Simulation summary

Q: What does rev-vdW-DF2 give for an ordered monolayer of the thiol C6HF5S (R-SH → RS* + ½ H2, R = pentafluorophenyl) on pristine (111) facet of Cu (molecular coverage 3.04 nm⁻², 1 per periodic cell) (remark: this kind of calculation missed its lab check; without the metal adatoms that real thiolates bind; such changes were mostly too negative)?
A: The coating-induced work function change is 0.24 eV.